Mg2Rh2Si [P4/mbm] | PET-OMat-S (machine-learned potential) | elastic stiffness constant C44: 39.96 GPa | Hill-averaged Poisson ratio: 0.340 | isotropic aggregate V_P: 5.461 km/s | polycrystalline transverse sound velocity: 2.688 km/s | θ_D from elastic constants: 354.6 K
(110)-oriented La4SbSe2S surface [Imma, #74], film thickness 6.1 Å | LDA (remark: doubtful: it includes the strain energy of another functional's geometry) | surface energy σ: 0.7 J/m2
Cs-Pt-Bi compound Cs2PtBi2 [Cmcm, #63] | evGW0@PBEsol | computed bandgap energy: 0.8 eV
cobalt nickel arsenide CoNiAs [P-62m, #189] | r2SCAN | cell volume per atom: 12 Å^3/atom
Hf-Nb-Al compound Hf2NbAl [P4/mmm, #123], neutral niobium monovacancy (V_Nb), supercell size: 32 atoms, reference: pure elements | PET-MAD-S 1.6 (machine-learned potential) | formation energy E_f: 1.8 eV
(010)-oriented Si2GeSn surface [Fmm2, #42], 9.7 Å film with H-terminated surfaces | EV93 | computed bandgap energy: 1.0 eV
cesium lithium cadmium telluride CsLiCdTe2 [I-4m2, #119] | PET-OMat-S (machine-learned potential) | E_f: -0.9 eV/atom
LaB4C4 [P-6m2] | r2SCAN | E_f: -0.2 eV/atom
(11-20)-oriented SnGe4Se2Te3 surface [R3m, #160], film thickness 8.3 Å | MS-PBEl | VBM depth below vacuum: 4.6 eV
In4Se3S [Imm2, #44], neutral sulfur antisite on the selenium site (S_Se) (site 1 of 3), supercell size: 32 atoms, reference: pure elements | optB88-vdW (remark: doubtful: it includes the strain energy of another functional's geometry) | formation energy E_f: -0.4 eV
titanium chloride TiCl3 [C2/c, #15], ultrathin sheet, 1L | r²SCAN+D3(BJ) | largest atomic spin magnetic moment: 0.878 μB
magnesium hafnium arsenide MgHfAs [Fmmm, #69] | PBEsol | cell volume per atom: 20 Å^3/atom